According to DFT (PBE), Pt₂Cd₃InZn₂ (#107) (remark: doubtful: it includes the strain energy of another functional's geometry) has a mixing energy relative to PtCd₂Zn and PtIn₂Zn in the P4/mmm structure of -29.09 meV/atom.